At the LDA level, a (110)-oriented rock-salt rubidium bromide surface (space group Fm-3m) (14.9 Å slab) shows an electron affinity of 2.14 eV.
According to PBEsol, a (001)-oriented surface of indium(I) iodide (InI) (space group Cmcm) (11.7 Å slab) has an electron affinity of 3.69 eV.
At the HSE06@PBE level, an ultrathin sheet of monoclinic indium monoselenide (2 monolayers) shows an ionization potential of 5.84 eV.
According to HSEsol, ScLu2YO6 (space group R3) (remark: doubtful: it includes the strain energy of another functional's geometry) has an excess enthalpy over a mechanical mixture of R3 YSc3O6 and R3 YLu3O6 of 6.143 meV atom⁻¹.
At the PBE level, a Zn_Al center in ordered Ga0.5Al0.5P (space group P-4m2) (on 1 of 8 sublattice sites) shows a length of lattice vector a of 3.891 Å, a unit cell dimension c of 5.501 Å, an average nearest-neighbor distance at the 4-coordinate dopant site of 2.374 Å and a change in cell volume per atom of -0.187 %.
According to PBEsol, LaRu2Si2 (space group I4/mmm) has a V/N of 17.4 Å³/atom.
At the AM05 level, a (110)-oriented quaternary Heusler AlCoFeV surface (space group F-43m) (6.0 Å slab) shows a density of states within about 0.2 eV of the Fermi energy of 0.850 states/eV per atom, a spin polarization near E_F of -6.29 % and a maximum atom-resolved spin moment of 0.598 μB.
According to SCAN, a neutral V_Ge center (site 3 of 3) in Si2CGe (space group P3m1) (36 atoms per supercell) has a density of states within about 0.4 eV of the Fermi energy of 0.157 states/eV per atom.